According to optB88-vdW//rev-vdW-DF2, the reaction Ru(acac)3* → Ru(acac)2* + acac* on Ru(0001) precovered with 0.6 acac per nm² (1.59 nm² cell, acac: acetylacetonate) (remark: the same calculation in rev-vdW-DF2 missed its lab check on clean surfaces' barriers; the barrier may be too high, as the path starts above the reactants' lowest state; any barrier to entering the layer is left out; DFT didn't follow the whole path) has an energy of the transition state relative to the gas-phase reactant of -2.26 eV.
According to scalar-relativistic ωB97M-V, an isolated neutral Mn–Ru atom pair (lowest state found, referenced to the free atoms) (remark: not checked against measurements) has an interaction energy (0.25 Å apart) of 11166.0 eV, an interaction energy (0.3 Å apart) of 7236.5 eV, an interaction energy (0.35 Å apart) of 4844.1 eV, an interaction energy (0.4 Å apart) of 3377.1 eV, an interaction energy (0.45 Å apart) of 2415.3 eV and an interaction energy (0.5 Å apart) of 1770.4 eV.
According to PBEsol ΔSCF on r2SCAN+rVV10 geometries, a C atom (in C6H14NSi; bonded to H, N and 2 C; one of 2 alike) of reacted SiH3(NiPr2) (split into C6H14NSi (on Ir) and 3 × H (on Ir)) on clean Ir(111) (coverage = 0.98/nm2) (remark: not checked against measurements; other products may be lower; the hole is probably overscreened in this small cell; a charge-transfer final state, so the main line may lie higher) has a core-level C 1s binding-energy shift (relative to C bonded to H, N and 2 C in gaseous SiH3(NiPr2), after adding the adsorbate-free surface's work function) of 0.20 eV.
At the LAK on r2SCAN geometries level, R3m-phase InGaZnO4 doped on the In site at Ge/(Ge + In) = 25 at.% (3.1×10²¹ Ge atoms/cm³) (gallium and zinc occupying different crystal layers, neutral dopant superlattice, r2SCAN cell parameters of the undoped host, SOC excluded) (remark: not checked against measurements) shows a Fermi level above the conduction band edge (undoped host with as many electrons in jellium) of 1.961 eV.
According to r²SCAN, an O atom (bonded to 2 In, 1 Ga and 1 Zn; 2.84 Å from the defect) at interstitial H (charge -1; as H on metal; nearest metals In at 1.8 Å, Ga at 1.9 Å, In at 2.8 Å, In at 3.0 Å and In at 3.2 Å) in amorphous mixed oxide of indium, gallium and zinc in the atomic proportions 3:1:1 (remark: not checked against measurements; a learned potential made the glass; usually not the lowest form at this charge; without the cell's charged background, about 0.2 eV higher per unit of positive charge; with the core hole its sign may differ) has an initial-state O 1s binding-energy shift (relative to its element's mean in the defect-free film) of -0.20 eV and an initial-state O 1s binding-energy shift (relative to the same atom without the defect) of -0.11 eV.
At the B2GP-PLYP-D3(BJ)//ωB97X-D3(BJ) level, gaseous Zr(NMe2) (name: (dimethylamido)zirconium) (remark: not checked against measurements; a ground state's spin is unsure) shows a vertical ionization energy of 5.71 eV, an adiabatic ionization energy (the cation is rearranged) of 5.65 eV and a vertical electron affinity of 0.22 eV.
According to r²SCAN, Ta- and N-doped o-ZrO2 (Pca2₁), Ta on 12.5% of cation sites and N on 6.25% of anion sites (fully relaxed Zr28Ta4O60N4 supercell, one special quasi-random structure) (remark: not checked against measurements) has a mean optical permittivity of 5.36.
At the optB88-vdW//rev-vdW-DF2 level, rocksalt CNb (remark: not checked against measurements) shows a harmonic enthalpy of formation at 298 K of -0.633 eV/atom.
According to optB88-vdW//rev-vdW-DF2, Rh(C2H4)2Cp adsorbed on Si-terminated MnP-type RhSi(011) (axes b < a < c) (remark: the same calculation in rev-vdW-DF2 missed its lab check on binding energies) has a harmonic free energy of adsorption at 10 Pa (200 °C) of 0.35 eV, a harmonic free energy of adsorption at 10 Pa (300 °C) of 0.63 eV and a harmonic free energy of adsorption at 10 Pa (400 °C) of 0.91 eV.
At the r2SCAN ΔSCF level, molybdenum incorporated on the zirconium sublattice in m-O2Zr (charge +2, atom: O with 1 Mo at 1.83 Å and 2 Zr at 2.25 to 2.31 Å, 1.8 Å from the defect) (remark: such values missed their lab check) shows a core-level O 1s binding-energy shift (relative to the same site in the perfect crystal) of 1.36 eV, a core-level O 1s binding-energy shift (relative to the mean over O's sites in the perfect crystal) of 1.14 eV, an initial-state part of the O 1s shift (relative to the same site in the perfect crystal) of 1.87 eV and a final-state (screening) part of the O 1s shift (relative to the same site in the perfect crystal) of -0.51 eV.
According to r²SCAN, nitrogen in an interstitial position in 4H-CSi (lowest formation energy configuration for each q) (remark: not checked against measurements) has a lowest principal value of the elastic dipole (positive if it expands the crystal) (charge +1, Fermi level at the valence band top) of 7.5 eV, a middle principal value of the elastic dipole (positive if it expands the crystal) (charge +1, Fermi level at the valence band top) of 9.7 eV and a highest principal value of the elastic dipole (positive if it expands the crystal) (charge +1, Fermi level at the valence band top) of 27.8 eV.
At the DD-RSH-CAM level, platinum in an interstitial position in cubic O3Y2 (remark: a further charge may be stable; a lower state may be missing; the carriers may be the host's own; a charge may not be stable; this method missed its lab check) shows a lowest stable charge of -3 e.
According to rev-vdW-DF2, N adlayer on the Si-terminated CoSi2(111) surface (A = 1.12 nm²) (remark: not checked against measurements; the surface itself rearranges; at best metastable in rev-vdW-DF2; may be far too high, as forms that rebuild the surface were set aside) has a mean formation energy per adsorbate (11.7 per nm², against N2(g)) of -0.29 eV and a mean formation energy per adsorbate (14.3 per nm², against N2(g)) of -0.22 eV.
At the scalar-relativistic r2SCAN level, an isolated pair of neutral Ca and Ru atoms (lowest electronic state found, spin-unrestricted) shows a net number of unpaired spins (2 Å apart) of 2.
At the r2SCAN+rVV10 level, SiCl4 on the bare (10-10) surface of wurtzite ZnO (adsorbed without dissociation, 0.75/nm²) (remark: not checked against measurements; at best metastable, as a reacted form is lower in r2SCAN+rVV10) shows an adsorption energy (negative if bound) of -0.72 eV.
According to CCSD(T)//ωB97X-D3(BJ), the gas-phase ion-pair formation e⁻ + 1,3-C4H6 → CH2CHCHCH⁺ (rearranged) + H⁻ + e⁻ (parent molecule: 1,3-butadiene) (remark: not checked against measurements) has a thermochemical threshold energy at 0 K of 11.12 eV.